Calculated properties

crystal  case  method  remark  result
α-Sb2Te3  nickel interstitial, growth conditions chosen to minimise the dopant's formation energy, Ni chemical potential -0.5 eV referenced to the element  r²SCAN+rVV10 with HSE06 band edges  an unsure finite-size correction; a lower state may be missing; not checked against measurements  formation energy with Fermi level at valence band top (charge +1) 1.39 eV; formation energy with Fermi level at valence band top (charge 0) 1.25 eV; formation energy with Fermi level in mid gap 1.25 eV
otherwise bare AlN(10-10)  reaction Mg(C5H5)2(g) + NH2* → NH(MgC5H5)* + C5H6(g) (exchange with a surface group; the two bonds swap partners) at a surface Al atom, H adsorbed on a neighbouring N atom, 1.23 nm² slab cell  ωB97M-V//r²SCAN+rVV10  not checked against measurements; a higher saddle may lie on the way; a lower path may exist; crowded by its periodic images  transition-state energy (relative to the separated reactants) -0.43 eV; reverse barrier (from the adsorbed products) 0.25 eV
gas-phase ligand exchange via proton transfer Ti(CH3)Cl3 + (CH3)2NNH2 → Ti(CH3N(CH3)NH)Cl3 + CH4  -  transition-state theory with Eckart tunneling on PW6B95-D3(BJ)//ωB97X-D3(BJ)  the same calculation in ωB97M-V missed its lab check on rates  log10 of the rate constant in cm³ molecule⁻¹ s⁻¹ (100 °C, high-pressure limit) -20.7; log10 of the rate constant in cm³ molecule⁻¹ s⁻¹ (200 °C, high-pressure limit) -19.8; log10 of the rate constant in cm³ molecule⁻¹ s⁻¹ (300 °C, high-pressure limit) -19.1; log10 of the rate constant in cm³ molecule⁻¹ s⁻¹ (400 °C, high-pressure limit) -18.6
amorphous Ga-Zn mixed oxide with a molar Ga-to-Zn ratio of 2:1  Ga atom (bonded to 4 O; 2.96 Å from the defect) at an O vacancy holding one H (charge -1; as H on metal; the missing O was bonded to 2 Ga and 1 Zn; nearest metals Zn at 1.8 Å, Ga at 1.8 Å, Ga at 2.4 Å, Ga at 3.0 Å and Ga at 3.2 Å)  DFT (r2SCAN)  not checked against measurements; a learned potential made the glass; it may ionize in a larger cell; metals trap two of the electrons; without the cell's charged background, about 0.2 eV higher per unit of positive charge; with the core hole its sign may differ  initial-state Ga 1s binding-energy shift (relative to its element's mean in the defect-free film) -0.11 eV; initial-state Ga 1s binding-energy shift (relative to the same atom without the defect) -0.25 eV